Task: estimate the DFT-r2SCAN result for Hf at the coincidence interface of Cu(111) with Ta-terminated WC-type TaN(0001) (one solute atom per 0.66 nm², matched at 4:3 surface cells, rotated by 30°, TaN strained by -0.6% and -0.6%) (remark: not checked against measurements; an idealized interface, with no sites tried inside the TaN; the host has moments that may be an artifact; the conductor would break within itself first).
Answer: solute free-surface segregation energy, TaN fracture surface vs bulk Cu substitutional site (negative if favourable) 0.07 eV

Task: estimate the DFT-r2SCAN result for Na at the Cu(111)/bcc Ta(110) coincidence interface (A = 0.78 nm² per solute, coincidence lattice of 14:10 surface meshes, azimuthal rotation 10.2°, Ta strained by 3.1% and -2.7%) (remark: not checked against measurements; an idealized interface, with no sites tried inside the Ta; the conductor would break within itself first).
Answer: free-surface segregation energy of a solute from a substitutional site in bulk Cu to the Cu fracture surface (negative if bound) -2.61 eV

Task: estimate the DFT-r2SCAN result for vanadium at the coincidence-lattice interface of copper (111) with the titanium-terminated (111) face of TiN (areal solute density 1/0.66 nm⁻², commensurate 4:3 surface cells, θ = 30°, ε(TiN) = -2.4%, -2.4%) (remark: not checked against measurements; an idealized interface, with no sites tried inside the TiN; the conductor would break within itself first).
Answer: free-surface segregation energy of a solute from a substitutional site in bulk Cu to the Cu fracture surface (negative if bound) 0.00 eV

Q: What does DFT-r2SCAN give for Ni at the Σ9 (114)[1-10] symmetric tilt grain boundary in fcc Cu (one solute atom per 1.08 nm²) (remark: not checked against measurements)?
A: The segregation energy to the free surface, referenced to a substitutional solute in bulk Cu, most favourable site on either fracture surface (negative favours segregation) is 0.07 eV.